Calculations on NbTe (space group P-3m1) with rVV10 yield a DOS within ~0.4 eV of E_F of 1.005 states/eV per atom.

Calculations on ZnGeN2 (space group Pna2_1) (on the lattice of ZnSiN2) with GGA-PBE yield a m_h* (harmonic average over directions) of 0.547 m₀.

With GGA-PBE, we obtain for Ni3Cu3Sn2 (space group Pmm2) (+2.4% uniaxial strain along [001]) a cell length a of 4.319 Å, a unit cell dimension b of 5.371 Å, a lattice constant c of 4.754 Å, a crystal density of 9.096 g/cm^3, an average nearest-neighbor distance of 2.621 Å and a minimum distance from Ni to its nearest neighbors of 2.582 Å.

With GGA-PBEsol, we obtain for Au3AgCuIn (space group P-6m2) (at 2.5 GPa) an average volume per atom of 16.5 Å^3/atom.

Calculations on Gd2Cu6As5 (space group I4/mmm) with PBE+U yield a maximum atom-resolved spin moment of 6.920 μB.

With GFN1-xTB (tight binding), we obtain for In2Ga2N3As (space group R3m) (remark: doubtful: it relaxed to a cell whose proportions differ from the given one's by over 8%; without LO-TO splitting) a highest optical phonon frequency at Γ of 450 cm^-1.

Calculations on ordered Mg0.8Zn0.2O (space group R-3m) with rigid-ion Morse (force field) yield an average volume per atom of 9.4 Å^3/atom.

Calculations on Ta2O5 (space group Pbam) with GGA-PBE yield a crystal density of 5.842 g/cm^3, an average nearest-neighbor distance of 1.873 Å, a cell length a of 5.781 Å, a unit cell dimension b of 12.02 Å, a lattice constant c of 3.616 Å and a shortest Ta nearest-neighbor distance of 1.827 Å. As measured, Ta2O5 (phase not stated) has a density of 8.2 g/cm³ (given as specific gravity).